We ran r2SCAN and HSE06 on BaGd₂Si₃O₁₀ in P2₁/m, monoclinic and found that its wavenumber ν̃ of the most intense IR line is 900 cm^-1, its integrated intensity of the strongest infrared absorption band is 2006 km/mol, its total infrared intensity is 12469 km/mol and its max. polar LO freq. is 1077 cm^-1. We ran r2SCAN on potassium disulfate in C2/c, monoclinic and found that its wavenumber ν̃ of the most intense IR line is 1243 cm^-1, its integrated intensity of the strongest infrared absorption band is 1264 km/mol, its total infrared intensity is 4823 km/mol and its max. polar LO freq. is 1343 cm^-1. We ran r2SCAN on BaTi2O5 in C2 and found that its wavenumber ν̃ of the most intense IR line is 279 cm^-1, its integrated intensity of the strongest infrared absorption band is 1489 km/mol, its total infrared intensity is 11414 km/mol and its max. polar LO freq. is 888 cm^-1. We ran r2SCAN+U and HSE06 on CoMnCr₂O₆ in R3, rhombohedral and found that its wavenumber ν̃ of the most intense IR line is 529 cm^-1, its integrated intensity of the strongest infrared absorption band is 4259 km/mol, its total infrared intensity is 7770 km/mol and its max. polar LO freq. is 699 cm^-1. We ran r2SCAN on BaSn₂F₆ in C2/c, monoclinic and found that its wavenumber ν̃ of the most intense IR line is 366 cm^-1, its integrated intensity of the strongest infrared absorption band is 475 km/mol, its total infrared intensity is 2538 km/mol and its max. polar LO freq. is 492 cm^-1. We ran r2SCAN on orthorhombic Pr₂SiO₄Te and found that its wavenumber ν̃ of the most intense IR line is 907 cm^-1, its integrated intensity of the strongest infrared absorption band is 1079 km/mol, its total infrared intensity is 6441 km/mol and its max. polar LO freq. is 953 cm^-1. When ν-samarium orthoborate is calculated with r2SCAN, the wavenumber ν̃ of the most intense IR line is 1338 cm^-1, the integrated intensity of the strongest infrared absorption band is 1052 km/mol, the total infrared intensity is 4525 km/mol and the max. polar LO freq. is 1463 cm^-1. We ran r2SCAN+rVV10 and r2SCAN on In2Te5(I) in Cc and found that its wavenumber ν̃ of the most intense IR line is 53 cm^-1, its integrated intensity of the strongest infrared absorption band is 450 km/mol, its total infrared intensity is 1341 km/mol and its max. polar LO freq. is 204 cm^-1. When Mg₂AuInSe₄ in I4̄2m, tetragonal is calculated with r2SCAN+rVV10 and r2SCAN, the wavenumber ν̃ of the most intense IR line is 287 cm^-1, the integrated intensity of the strongest infrared absorption band is 517 km/mol, the total infrared intensity is 1776 km/mol and the max. polar LO freq. is 316 cm^-1. When WSe₆ICl₆ in P1̄, triclinic is calculated with r2SCAN+U+rVV10 and HSE06, the wavenumber ν̃ of the most intense IR line is 310 cm^-1, the integrated intensity of the strongest infrared absorption band is 646 km/mol, the total infrared intensity is 2437 km/mol and the max. polar LO freq. is 339 cm^-1. When AgInTeS in I2₁2₁2₁, orthorhombic is calculated with r2SCAN+rVV10 and r2SCAN, the wavenumber ν̃ of the most intense IR line is 290 cm^-1, the integrated intensity of the strongest infrared absorption band is 182 km/mol, the total infrared intensity is 867 km/mol and the max. polar LO freq. is 313 cm^-1. We ran r2SCAN+rVV10 and r2SCAN on Rb₂TeSe₂ in Cmc2₁, orthorhombic and found that its wavenumber ν̃ of the most intense IR line is 184 cm^-1, its integrated intensity of the strongest infrared absorption band is 309 km/mol, its total infrared intensity is 637 km/mol and its max. polar LO freq. is 218 cm^-1. We ran r2SCAN on SrSnSi₃O₉ in P6̄c2, hexagonal and found that its wavenumber ν̃ of the most intense IR line is 965 cm^-1, its integrated intensity of the strongest infrared absorption band is 2700 km/mol, its total infrared intensity is 10001 km/mol and its max. polar LO freq. is 1119 cm^-1. When Sr₂Ca(PO₄)₂ in R3̄m, rhombohedral is calculated with r2SCAN, the wavenumber ν̃ of the most intense IR line is 1000 cm^-1, the integrated intensity of the strongest infrared absorption band is 3322 km/mol, the total infrared intensity is 8257 km/mol and the max. polar LO freq. is 1197 cm^-1. We ran r2SCAN and HSE06 on Gd3AlO6 in Cmc21 and found that its wavenumber ν̃ of the most intense IR line is 225 cm^-1, its integrated intensity of the strongest infrared absorption band is 854 km/mol, its total infrared intensity is 7767 km/mol and its max. polar LO freq. is 790 cm^-1. When delta-strontium metasilicate is calculated with r2SCAN, the wavenumber ν̃ of the most intense IR line is 944 cm^-1, the integrated intensity of the strongest infrared absorption band is 440 km/mol, the total infrared intensity is 3001 km/mol and the max. polar LO freq. is 1085 cm^-1. We ran r2SCAN+rVV10 and HSE06 on RbFe2Se3 in Cmcm and found that its wavenumber ν̃ of the most intense IR line is 249 cm^-1, its integrated intensity of the strongest infrared absorption band is 324 km/mol, its total infrared intensity is 568 km/mol and its max. polar LO freq. is 316 cm^-1. When RbBe₂F₅ in C2, monoclinic is calculated with r2SCAN, the wavenumber ν̃ of the most intense IR line is 938 cm^-1, the integrated intensity of the strongest infrared absorption band is 888 km/mol, the total infrared intensity is 2924 km/mol and the max. polar LO freq. is 1050 cm^-1. We ran r2SCAN+rVV10 and r2SCAN on Mg₂HgTe₃ in Cc, monoclinic and found that its wavenumber ν̃ of the most intense IR line is 247 cm^-1, its integrated intensity of the strongest infrared absorption band is 256 km/mol, its total infrared intensity is 1344 km/mol and its max. polar LO freq. is 280 cm^-1. When Ca(H₂PO₄)₂·H₂O in P1̄, triclinic is calculated with r2SCAN+rVV10 and r2SCAN, the wavenumber ν̃ of the most intense IR line is 2811 cm^-1, the integrated intensity of the strongest infrared absorption band is 3855 km/mol, the total infrared intensity is 21478 km/mol and the max. polar LO freq. is 3583 cm^-1. We ran r2SCAN on SrCaSi2P4 in I-4 and found that its wavenumber ν̃ of the most intense IR line is 499 cm^-1, its integrated intensity of the strongest infrared absorption band is 1686 km/mol, its total infrared intensity is 4387 km/mol and its max. polar LO freq. is 534 cm^-1. When BaGa(BO₃)F₂ in P6₃/m, hexagonal is calculated with r2SCAN, the wavenumber ν̃ of the most intense IR line is 1280 cm^-1, the integrated intensity of the strongest infrared absorption band is 2556 km/mol, the total infrared intensity is 4426 km/mol and the max. polar LO freq. is 1370 cm^-1. We ran PBEsol+U on normal spinel manganese gallium oxide and found that its wavenumber ν̃ of the most intense IR line is 376 cm^-1, its integrated intensity of the strongest infrared absorption band is 2664 km/mol, its total infrared intensity is 4348 km/mol and its max. polar LO freq. is 639 cm^-1. We ran r2SCAN+rVV10 and r2SCAN on TlSn₂Br₅ in I4/mcm, tetragonal and found that its wavenumber ν̃ of the most intense IR line is 14 cm^-1, its integrated intensity of the strongest infrared absorption band is 850 km/mol, its total infrared intensity is 1440 km/mol and its max. polar LO freq. is 184 cm^-1. When β-Si3N4 in P63/m is calculated with r2SCAN, the wavenumber ν̃ of the most intense IR line is 894 cm^-1, the integrated intensity of the strongest infrared absorption band is 4867 km/mol, the total infrared intensity is 9218 km/mol and the max. polar LO freq. is 1144 cm^-1. When In₄Se₃S in P6₃mc, hexagonal is calculated with r2SCAN+rVV10 and r2SCAN, the wavenumber ν̃ of the most intense IR line is 245 cm^-1, the integrated intensity of the strongest infrared absorption band is 502 km/mol, the total infrared intensity is 1346 km/mol and the max. polar LO freq. is 270 cm^-1. When copper zinc tin sulfide in P4̄2c, tetragonal is calculated with r2SCAN, the wavenumber ν̃ of the most intense IR line is 245 cm^-1, the integrated intensity of the strongest infrared absorption band is 413 km/mol, the total infrared intensity is 1713 km/mol and the max. polar LO freq. is 357 cm^-1. We ran PBEsol+U on Cu2V2O7 in Fdd2 and found that its wavenumber ν̃ of the most intense IR line is 730 cm^-1, its integrated intensity of the strongest infrared absorption band is 3126 km/mol, its total infrared intensity is 12177 km/mol and its max. polar LO freq. is 999 cm^-1. We ran r2SCAN+U and HSE06 on SrCa₂CoF₈ in P2/m, monoclinic and found that its wavenumber ν̃ of the most intense IR line is 255 cm^-1, its integrated intensity of the strongest infrared absorption band is 860 km/mol, its total infrared intensity is 3015 km/mol and its max. polar LO freq. is 464 cm^-1. When Cu₂MnO₅ in P1̄, triclinic is calculated with r2SCAN+U and HSE06, the wavenumber ν̃ of the most intense IR line is 877 cm^-1, the integrated intensity of the strongest infrared absorption band is 1651 km/mol, the total infrared intensity is 5884 km/mol and the max. polar LO freq. is 943 cm^-1. When theta-aluminium oxide in C2/m, monoclinic is calculated with r2SCAN, the wavenumber ν̃ of the most intense IR line is 514 cm^-1, the integrated intensity of the strongest infrared absorption band is 722 km/mol, the total infrared intensity is 3827 km/mol and the max. polar LO freq. is 961 cm^-1. We ran r2SCAN+U and HSE06 on CoFeO(PO4) in Pnma and found that its wavenumber ν̃ of the most intense IR line is 1003 cm^-1, its integrated intensity of the strongest infrared absorption band is 1317 km/mol, its total infrared intensity is 7394 km/mol and its max. polar LO freq. is 1188 cm^-1.